{"formula": "β-gallium sesquioxide", "sg": "C2/m", "case": "nearest-neighbor H_i–Be_Ga pair, charge 0, at a 4-fold site of Ga, Cs symmetry, local vibrational mode: the highest of 3, mainly a stretch of O-H", "xc": "DFT-r2SCAN", "anharmonic fundamental frequency in the independent-mode approximation [1/cm]": 3501, "first-overtone band position including anharmonicity [1/cm]": 6826, "anharmonic fundamental wavenumber with deuterium substituted for hydrogen [1/cm]": 2580, "anharmonic isotopic frequency ratio ν_H/ν_D": 1.357, "relative anharmonic correction to the harmonic frequency [%]": -4.6}
{"formula": "V_O in low-density a-InGaZnO4 (5.53 g/cm³)", "case": "mean over samples, E_F = E_CBM, vs. ½O2", "xc": "DD-PBE0", "remark": "a learned potential made the glass; not checked against measurements", "formation energy of the energetically most favourable site, charge +2 [eV]": 3.45, "formation energy of the energetically most favourable site, charge 0 [eV]": 2.54}
{"formula": "EI fragmentation Fe(CO)(NO)2 + e⁻ → [NO]⁺ + Fe(CO)(NO) + 2e⁻ (gas phase)", "xc": "PBE0-D3(BJ)//ωB97X-D3(BJ)", "remark": "not checked against measurements", "thermochemical reaction threshold ΔE(0 K) [eV]": 11.65}
{"formula": "interstitial O in amorphous In-Ga-Zn oxide (In:Ga:Zn = 3:1:1)", "case": "at a site where it rests at charge 0 as a peroxide ion, with O bonded to In at 2.19 Å, In at 2.25 Å, and O bonded to Zn at 2.05 Å, In at 2.23 Å", "xc": "DFT-HSE06", "remark": "a learned potential made the glass; not checked against measurements, and a related check on crystals missed; a single hole may be bound too weakly; one site in one model", "(−/0) CTL below the CBM [eV]": 0.21, "(−/0) CTL above the VBM [eV]": 1.98}
{"formula": "bixbyite diindium trioxide", "sg": "Ia-3", "case": "Be_In, C2-symmetry indium site, net defect charge -1, beryllium relaxes away from the substitutional position", "xc": "DFT-HSE06", "on-site IFC of Be (softest axis) [eV/Å²]": 7.8, "middle eigenvalue of the on-site force-constant matrix of Be [eV/Å²]": 13.9, "maximum principal value of the onsite force-constant tensor Φ_ii of the beryllium atom [eV/Å²]": 16.1}
{"formula": "gaseous MnI(CO)2", "case": "name: dicarbonyliodomanganese", "xc": "ωB97M-V//ωB97X-D3(BJ)", "remark": "spin-contaminated", "C(2p) character of the attached electron's orbital at the anion's equilibrium geometry [%]": 40, "Mn(3d) character of the attached electron's orbital at the anion's equilibrium geometry [%]": 30, "O(2p) character of the attached electron's orbital at the anion's equilibrium geometry [%]": 23, "contribution from outside the free atoms' occupied shells to the extra electron's orbital in the optimised anion [%]": 6, "excess-electron orbital RMS radius (optimised anion) [Å]": 1.8}
{"formula": "Ca2 Mg1 Pt2", "sg": "Immm", "case": "r2SCAN-relaxed structure, a < b < c", "xc": "r2SCAN with spin–orbit coupling", "ρ₀λ product along a (constant mean free path approximation) [×10⁻¹⁶ Ω m²]": 13.9, "b-axis ρ₀λ figure of merit in the constant-mean-free-path approximation [×10⁻¹⁶ Ω m²]": 14.0, "ρλ along the c axis at constant λ [×10⁻¹⁶ Ω m²]": 21.3, "ρλ product (constant mean free path, from the direction-averaged conductivity) [×10⁻¹⁶ Ω m²]": 15.8}
{"formula": "gaseous Ir(CO)(N2)", "case": "name: carbonyl(dinitrogen)iridium", "xc": "CCSD(T)//ωB97X-D3(BJ)", "remark": "not checked against measurements; includes a large, rough spin-orbit shift", "vertical electron affinity (VEA) [eV]": 1.31, "EA_adiab [eV]": 1.64, "vertical detachment energy (VDE) of the anion [eV]": 2.10}
{"formula": "gas-phase dissociation TaCl3(OMe) → TaCl3 + OCH3", "xc": "PBE0-D3(BJ)//ωB97X-D3(BJ)", "remark": "not checked against measurements; a ground state's spin is unsure", "BDE(0 K) [eV]": 4.42}
{"formula": "HfSiO4", "sg": "I41/amd", "case": "interstitial H, in the lowest form on its migration path", "xc": "DFT-r2SCAN", "remark": "not checked against measurements", "P_min (q = +1, E_F at VBM), lowest principal value of the elastic dipole tensor P_ij (P > 0 for expansion) [eV]": -0.4, "intermediate principal value of the force dipole tensor (elastic dipole, positive for dilation of the crystal) in the +1 charge state, E_F at the valence band top [eV]": 2.5, "largest principal value of the elastic dipole tensor in charge state +1 with the Fermi level at the VBM (positive for lattice expansion) [eV]": 5.9}
{"formula": "Ni_6 cluster on uncovered β-Si3N4(0001)", "case": "lowest-energy geometry found, no chemical reaction with the support", "xc": "DFT-PBEsol", "remark": "the same calculation in r2SCAN+rVV10 missed its lab check; the surface is metastable, as it has a lower form", "binding energy per atom relative to isolated adatoms (positive = bound) [eV]": -0.08, "E_form per atom (vs. bulk metal) [eV]": 0.42, "cohesive energy per atom of the adsorbed cluster, including its bonding to the surface, vs. free atoms (positive = bound) [eV]": 5.04, "fragmentation energy into adsorbed clusters of 4 and 2 atoms [eV]": -0.19, "fragmentation energy into adsorbed clusters of 3 and 3 atoms [eV]": 0.04}
{"formula": "single Ir atom on free-standing graphene with a six-atom vacancy (one ring removed) whose 6 edge atoms are each terminated by one H", "xc": "rev-vdW-DF2 on r2SCAN+rVV10 geometries", "remark": "not checked against measurements; a trap on the path costs more to leave; leaving the opening costs more", "penetration barrier through the sheet from the landing site [eV]": 0.38}
{"formula": "gas-phase dissociative ionization e⁻ + SnMeBr → SnBr⁺ + CH3 + 2 e⁻", "xc": "r2SCAN-D4//ωB97X-D3(BJ)", "remark": "not checked against measurements", "thermochemical reaction threshold ΔE(0 K) [eV]": 9.31}
{"formula": "m-hafnium(IV) oxide", "case": "Ni_Hf, spin magnetic moments of 1 and 2 μB in charge states +1 and 0, respectively", "xc": "DFT-r2SCAN", "remark": "the same atoms are lower as another defect; the spin is unsure; a lower electronic state was found; such energies were too low in their lab check", "vertical transition energy for radiative electron capture, initial charge state +1 [eV]": 3.16}
{"formula": "periodic bulk crystal of CoCl2", "sg": "R-3m", "case": "etch reaction CoCl2(s) + Hacac(g) → CoCl(acac)(g) + HCl(g)", "xc": "RPBE//r2SCAN+rVV10", "remark": "only r2SCAN+rVV10 has a lab check's verdict", "overall ΔE per removed atom [eV]": 0.62}
{"formula": "gaseous TeCl2", "xc": "PBE0-D3(BJ)", "Te-Cl bond length (central atom to ligand) [Å]": 2.319, "q_IAO of the central Te [e]": 0.59, "QTAIM charge on the central Te [e]": 0.90}